* Ta(NMe2)5 adsorbed on bare Cu(111), molecularly adsorbed at 0.67 per nm²: vdW-DF2 (remark: the same calculation in r2SCAN+rVV10 missed its lab check) energy of adsorption, negative when adsorption is favorable -0.79 eV